Calculated properties

orthorhombic Nb3Sc2Ge3(101) slab [Amm2]
functional: r2SCAN+rVV10
surface energy: 2.11 J/m2